First-principles data

[r²SCAN] ThPtSn [F-43m], (100) surface, ending in Pt over ThSn: work function = 3.94 eV
[r²SCAN] La2CuAuAl6 [P4mm], (001) slab, Au termination above 2 Al: work function = 4.61 eV
[r²SCAN+rVV10] AuTaTe5 [Cmcm], (021) slab, Te termination above Te, Au and Te: work function = 4.96 eV
[r²SCAN+rVV10] antiperovskite Ba3SnO, (100) slab, Ba2O termination above BaSn: work function = 2.63 eV
[r²SCAN] Sc6Pd7Al16 [Fm-3m], (110) surface, ending in half a plane of Al over 2 Sc: work function = 3.95 eV
[r²SCAN] Sc9Te2 [Cmc2_1], (021) slab, 2 Sc termination above 2 Sc: work function = 3.23 eV
[r²SCAN+rVV10] AuTe2Cl [Cmcm], (010) slab, Cl termination above 2 Te: work function = 5.03 eV
[r²SCAN] L21 Au2ZrIn, (111) slab, In termination above Au: work function = 4.44 eV